DFT results

r²SCAN+rVV10 predicts that YAl3C3 (P63/mmc) has a density ρ of 3.92 g/cm^3, an energy above the convex hull of competing phases of -82 meV per atom and an atomization energy per atom of 5.98 eV per atom.